Computed values

r2SCAN+rVV10//rev-vdW-DF2 run on the reaction Co(iPr-dad)2(g) + 2 SiH3Cl(g) → CoSi2(s) + 2 iPr-dad(g) + 2 H2(g) + 2 HCl(g), iPr-dad: 1,4-diisopropyl-1,4-diazabutadiene (remark: this method missed its lab check, putting depositions too far uphill) finished: ΔEel for the reaction = 0.90 eV, Gibbs free energy change at 200 °C for gaseous reactants and products each at 1 bar = -1.16 eV, Gibbs free energy change at 300 °C for gaseous reactants and products each at 1 bar = -1.56 eV, Gibbs free energy change at 400 °C for gaseous reactants and products each at 1 bar = -1.96 eV
rev-vdW-DF2 run on reaction Ni(acac)2(g) + 6 NH3(g) → Ni(s) + 6 HCN(g) + 4 CO(g) + 13 H2(g), acac: acetylacetonate (remark: this method missed its lab check, putting depositions too far uphill) finished: ΔEel for the reaction = 19.12 eV, Gibbs free energy change at 200 °C for gaseous reactants and products each at 1 bar = 5.39 eV, Gibbs free energy change at 300 °C for gaseous reactants and products each at 1 bar = 3.20 eV, Gibbs free energy change at 400 °C for gaseous reactants and products each at 1 bar = 0.98 eV